Rb2ZnSb2Te5 [Pnnm, No. 58] | HSEsol | volume per atom: 35.9 Å3/atom
La3TiO6 [P2_1/c, No. 14] | r2SCAN+U | volume per atom: 14.9 Å3/atom